Computed values

PBEsol run on BaRh2GeP (#107), (100) slab, 4.0 Å film finished: E_surf = 1.31 J/m²
r2SCAN run on Sc4IrCu2In (#166), neutral V(Ir), 32-atom cell finished: average outward displacement of the defect's nearest neighbors = 0.004 Å, maximum change in position of a host atom = 0.086 Å